Simulation summary

[r2SCAN+rVV10] adsorbate-free (010) face of NiSi (Miller indices referred to the Pnma cell with b shortest), (dimethylamino)trimethylsilane adsorbed, A = 1.13 nm² per cell (remark: the slab has a lower form): minimum N(molecule)–Si(surface) distance = 2.02 Å, adsorption-induced elongation of the molecule's longest-stretched Si-N bond = 7 %, net Bader charge on the adsorbed molecule = -0.09 e